Simulation summary

1. 3C-SiC:In (F-43m, [In] = 1.5×10²¹ cm⁻³, 3.12% of C sites), neutral dopants arranged periodically, fixed undoped r2SCAN cell, without spin-orbit interaction: TASK on r²SCAN geometries (remark: not checked against measurements) calculated mean energy of the minority-spin In p level in the gap (above the valence band edge) 1.93 eV, calculated bottom of the minority-spin In p level in the gap (above the valence band edge) 1.55 eV, calculated top of the minority-spin In p level in the gap (above the valence band edge) 2.24 eV, filling of the minority-spin In p level in the gap 66 %, share on In of the minority-spin In p level in the gap 31 %